Computed values

Task: estimate the PBEsol ΔSCF on HSE06 geometries result for a Ga atom (bonded to 3 N at 1.96 to 2.00 Å; 0.0 Å from the defect's centre; 0.7 Å into the GaN from the interface at the Ga face (0001) of GaN) at a Ga dangling bond (backed by three N) (charge 0; spin moment 1 μB; 0.7 Å into the GaN from the interface at the Ga face (0001) of GaN) in a stack of SiO2 on the polar faces of GaN (remark: atoms' shifts narrowly missed their lab check; one small model of the interface).
Answer: initial-state contribution to the Ga 2p core-level shift relative to the same atom without the defect 0.34 eV and final-state relaxation contribution to the Ga 2p BE shift vs. the same atom with no defect -0.22 eV

Task: estimate the PBEsol ΔSCF on HSE06 geometries result for a Ga atom (bonded to 3 N at 1.95 to 2.00 Å; 1.9 Å from the defect's centre; 6.1 Å into the GaN from the interface at the Ga face (0001) of GaN) at an N vacancy (charge 0; spin moment 1 μB; 6.2 Å into the GaN from the interface at the N face (000-1) of GaN) in a stack of Al0.25Ga0.75N/GaN(0001) with the Al0.25Ga0.75N coherently strained to the substrate (remark: atoms' shifts narrowly missed their lab check; one small model of the interface; the alloy is an ordered stand-in).
Answer: initial-state contribution to the Ga 2p core-level shift relative to the same atom without the defect 0.36 eV and final-state relaxation contribution to the Ga 2p BE shift vs. the same atom with no defect -0.58 eV